Mo2C [Pbcn], Ta diffusing by the vacancy mechanism, substituting for Mo, with an Mo vacancy partner, cell setting a < c < b by PBEsol on r²SCAN geometries (remark: not checked against measurements) => E_b(solute–vacancy), with E_b > 0 for attraction 0.02 eV
gas-phase dissociation Fe(acac)3⁺ → Fe(acac)2 + acac⁺ (rearranged), acac: acetylacetonato by ωB97M-V//ωB97X-D3(BJ) (remark: not checked against measurements; a ground state's spin is unsure) => energy change on dissociation at 0 K 2.65 eV
wurtzite GaN, complex formed by an Al-on-Ga substitution and a Mn-on-Ga substitution (AlGa–MnGa), charge +1, spin 3/2, about C1 symmetry, nucleus: Ga with 4 N at 1.94 to 2.00 Å, 3.2 Å from the atom with the most spin by PBEsol on HSE06 geometries (remark: the isotropic part lacks core polarization) => ⁶⁹Ga isotropic hyperfine coupling 29.7 MHz, axial hyperfine coupling constant b of ⁶⁹Ga (with A∥ = a + 2b) 1.82 MHz
monoclinic HfO2(-111), hydroxylated with 2.3 singly coordinated (terminal) OH and 2.3 bridging OH per nm², ordered monolayer of the silanetriol C4H12O3Si (O-H* + R-Si(OH)3 → O-Si(OH)2R* + H2O, R = butyl), 4.58 molecules/nm², 2 per cell by optB88-vdW on rev-vdW-DF2 geometries (remark: this kind of calculation missed its lab check; such changes were mostly too negative; the silanes aren't cross-linked) => vacuum level shift ΔE_vac on coating, excluding band bending -1.00 eV
ligand dissociation Ni(CH3N(CH3)CH2CHN(CH3)CH3)Cl2* → NiCl2* + CH3N(CH3)CH2CHN(CH3)CH3* on the (111) facet of Ni by r²SCAN+rVV10//rev-vdW-DF2 (remark: this method puts whole depositions too far uphill) => reaction energy at infinite separation of the adsorbed species 0.18 eV
cubic SrTiO3 (Pm-3m) with a 6.25% Ge fraction on the Ti sublattice (1.0×10²¹ cm⁻³), non-SOC calculation, ordered array of neutral impurities, host at its undoped r2SCAN lattice constants by LAK on r²SCAN geometries (remark: not checked against measurements) => ΔE_V on doping (host-core aligned) 0.015 eV, remaining spectral weight at the top of the valence band 100 %, Ge-projected weight of the valence-band edge 0.0 %, host-core-aligned shift of the conduction band minimum (CBM) with doping 0.042 eV, fraction of spectral weight preserved at the conduction band edge 83 %, Ge character of the CBM 0.0 %
baddeleyite (ZrO2), complex formed by a Ga-on-Zr substitution and an O vacancy defect (GaZr–VO), charge 0, spin 1/2, on the O site with 3 Zr at a mean 2.09 Å, about C1 symmetry, nucleus: Zr with 7 O at 2.06 to 2.29 Å, 3.4 Å from the atom with the most spin by r²SCAN on HSE06 geometries (remark: hardly checked against measurements for such a metal; this charge is never the stable one; the orbital term is left out, and may be large; the isotropic part lacks core polarization; in a test radical the isotropic part was over 25% off the all-electron value) => anisotropic component (A∥ − A_iso)/2 of the ⁹¹Zr hyperfine tensor 0.38 MHz
wurtzite AlN [P6_3mc], complex formed by an Y-on-Al substitution and a Zr-on-Al substitution (YAl–ZrAl), charge 0, spin 1/2, about Cs symmetry, nucleus: Al with 4 N at 1.86 to 1.90 Å, 3.21 Å from the atom with the most spin, mean of 2 alike by DD-PBE0 on HSE06 geometries => spin density integrated over the atom's Voronoi cell 0.007 electrons
MgZnO2 (Pmc21) with Nb on 12.5% of the Zn sites (2.6×10²¹ cm⁻³), ordered alloy, periodic array of neutral dopants, at the undoped r2SCAN lattice, site symmetry m, no spin-orbit coupling by TASK on r²SCAN geometries (remark: not checked against measurements; the host is distorted throughout the cell; another form is close in energy, and other methods may prefer it) => change in energy with doping of the lowest level split from the top of the valence band, for majority spin -0.512 eV, majority-spin VB edge spectral weight in the lowest split component 14 %, shift due to doping of the second-lowest majority-spin level arising from the splitting of the valence band maximum (VBM) -0.122 eV, 2nd-lowest E_v sublevel spectral weight (majority spin) 49 %
bilayer of GaSe-type Ga2SSe (Se-Ga-Ga-S from the bottom) on ZrS2 in AbC AccA stacking, site letters run upward, cations lowercase and anions uppercase, layers constrained to equal in-plane lattice constants by optB86b-vdW (remark: not checked against measurements; sensitive to the choice of valence shells) => perpendicular distance between facing atomic planes of neighbouring layers 3.067 Å
isolated slab with 6 metal-atom layers built from bulk P42/nmc ZrO2 in the (101) orientation, orientation given for a 3.6 × 3.6 × 5.2 Å bulk cell, uncapped, gallium doping in the outermost cation plane, 2 Ga in place of Zr with 1 oxygen vacancy per 45 Å² cell by r²SCAN+rVV10 (remark: not checked against measurements) => ΔE_sol per Ga, β-Ga2O3 → m-ZrO2 0.396 eV per Ga, doping-induced change in the vacuum level difference (dopant-side surface minus opposite surface) 0.14 eV
ordered Hf0.5Zr0.5O2 [Cmmm], La-on-Hf substitution (LaHf) by DFT-r2SCAN => unpaired-electron count n_unp at a net charge of +1 0.0
aqueous conversion of [Cu(C6H5O3)(H2O)4]⁺ (octahedral, doublet, ligand bound by 1 carbonyl O and 1 phenolic O) to [Cu(C6H5O3)(H2O)2]⁺ (square planar, doublet, ligand bound by 1 carbonyl O and 1 phenolic O), balanced by liquid water; ligand, in any protonation state: maltolate by ωB97M-V/SMD//B3LYP-D4 with no outer waters (remark: not checked against measurements) => standard ΔG at 25 °C 1.8 kJ/mol
beta-Si3N4, complex formed by an Al-on-Si substitution and a Mg-on-Si substitution (AlSi–MgSi), most stable geometry for each charge state by DFT-HSE06 (remark: the supercell may bias an open shell's anisotropy; not checked against measurements) => ε(0/-1) − E_VBM at ΔV/V = -1.5% (hydrostatic) 0.529 eV, ε(0/-1) − E_VBM at ΔV/V = +1.5% (hydrostatic) 0.527 eV, thermodynamic transition level ε(0/-1) relative to the valence band maximum under -2% biaxial strain in the (001) plane 0.548 eV, thermodynamic transition level ε(0/-1) relative to the valence band maximum under +2% biaxial strain in the (001) plane 0.518 eV, CTL (0/-1) from the valence band edge at -1% strain, [100] uniaxial loading, most favourable orientation 0.549 eV, CTL (0/-1) from the valence band edge at +1% strain, [100] uniaxial loading, most favourable orientation 0.568 eV
InGaZnO4 [P2/m], complex formed by an In vacancy defect and the H interstitial (Vac_In–H_i), cation-ordered structure, In site coordinated by 6 O, average distance 2.19 Å, total magnetic moment 2 μB for q = +2 and 1 μB for q = +1 by DFT-r2SCAN (remark: the same atoms are lower as another defect; one vibration describes it poorly; one charge would lose its carrier to a band; from an extrapolated curve; such barriers missed their lab check, and real ones can be far lower) => nonradiative electron capture barrier in the Marcus approximation, charge state +2 before capture 0.11 eV, classical barrier to hole trapping by the defect in charge state +1, from configuration-coordinate curves 0.50 eV, Marcus barrier for hole capture in charge state +1 0.36 eV
diamond-cubic Ge [Fd-3m], Co on Ge's site, neutral, 1 unpaired electron, 1e20 defects/cm³ by PBEsol (partly with r²SCAN force constants) + T-matrix and Boltzmann transport (remark: the same calculation in r2SCAN missed its lab check; leaves out scattering by the defect's spin or reorientation; from a small supercell, whose images affect the defect strongly; the host's gap nearly or wholly closes in this functional; sensitive to a small gap between the defect's levels) => lattice thermal conductivity κ_L at 300 K for a boundary mean free path of 20 nm 5.50 W/(m K), lattice thermal conductivity κ_L at 300 K for a boundary mean free path of 100 nm 10.0 W/(m K), lattice thermal conductivity κ_L at 300 K for a boundary mean free path of 1000 nm 16.7 W/(m K)
cubic SrTiO3 [Pm-3m], Pb-on-Ti substitution (PbTi) by DFT-HSE06 (remark: this charge state isn't settled) => d_min(Pb–O), q = +1 2.08 Å, Pb displacement from the ideal lattice site, charge state +1 0.02 Å, d_min(Pb–O), q = 0 2.08 Å, Pb displacement from the ideal lattice site, charge state 0 0.00 Å, d_min(Pb–O), q = -2 2.27 Å, Pb displacement from the ideal lattice site, charge state -2 0.23 Å
reaction Mo(Cp)* → Mo(cyclo[CCHCHCHCH])* + H* on Mo/Si-terminated tetragonal MoSi2(110) by RPBE//rev-vdW-DF2 (remark: this method puts whole depositions too far uphill) => reaction energy at infinite separation of the adsorbed species 0.61 eV
uncovered (100) face of Si0.5Ge0.5, reconstructed into asymmetric dimers with primitive (2×2) periodicity, C atom (bonded to 3 H and Si; one of 2 alike) of intact adsorbed SiMe2(NMe2)2, surface coverage 0.82 nm⁻² by r²SCAN ΔSCF on r²SCAN+rVV10 geometries (remark: not checked against measurements; one random arrangement of the alloy; at best metastable, as a reacted form is lower) => C 1s XPS chemical shift vs. C bonded to 3 H and one Si in gas-phase BDMADMS -0.11 eV, initial-state contribution to the C 1s core-level shift relative to C bonded to 3 H and Si in gas-phase SiMe2(NMe2)2 1.59 eV, C 1s final-state shift referenced to C bonded to 3 H and Si in the free Me2Si(NMe2)2 molecule -1.70 eV
rutile SnO2 [P4_2/mnm], complex formed by a Ta-on-Sn substitution and a Sn vacancy defect (TaSn–VSn), charge -2, spin 1/2, about C1 symmetry, nucleus: Sn with 6 O at 2.02 to 2.08 Å, 2.07 Å from the atom with the most spin by r²SCAN on HSE06 geometries (remark: the isotropic part lacks core polarization) => a_iso(¹¹⁹Sn) 256 MHz, anisotropic ¹¹⁹Sn hyperfine coupling constant b (A∥ = a + 2b) 5.53 MHz
Y grain-boundary diffusion in fcc Rh along the Σ5 (210)[001] symmetric tilt boundary by RPBE (remark: the same calculation in r2SCAN missed its lab check; may depend on the cell's width) => E_m of the substitutional Y–Rh vacancy pair along [1-20] 3.39 eV, E_m^[001] (Y interstitial/interstitialcy) 2.10 eV
NH2 adsorbed on α-cristobalite SiO2(101) with 4.9 Cl per nm², coverage 0.61 per nm², reacted: its N on 1 Si, Cl came loose from the slab, and in the surface 1 Si-Cl bond opened by RPBE-D3//r²SCAN+rVV10 (remark: not checked against measurements; other products may be lower) => E_ads for reactive adsorption from the gas phase (negative if exothermic) -0.76 eV
the reaction Pt(CH3)2(CO)2* → Pt(CH2)(CH3)(CO)2* + H* on Si-terminated PtSi(011) (axes b < a < c) precovered with 3.8 CH3 per nm², 1.58 nm² cell by rev-vdW-DF2 => C-H bond length in the transition state (breaking bond) 1.54 Å, TS imaginary mode frequency with a frozen slab (absolute value) 1245 cm⁻¹, net Bader charge of the adsorbate at the transition state -1.35 e, zero-point vibrational energy correction to the forward reaction barrier -0.17 eV
Ni2Si [Pnma], interstitial Ag (Ag_i) diffusion, lattice constants ordered as b < a < c by DFT-r2SCAN (remark: not checked against measurements; the whole cell distorts, so it may depend on the cell's size) => E_m along [010] 1.50 eV, barrier to migration parallel to the (100) plane 1.75 eV, migration energy for three-dimensional diffusion 1.79 eV, highest saddle-point energy along the Ag diffusion path relative to bulk Ag 6.30 eV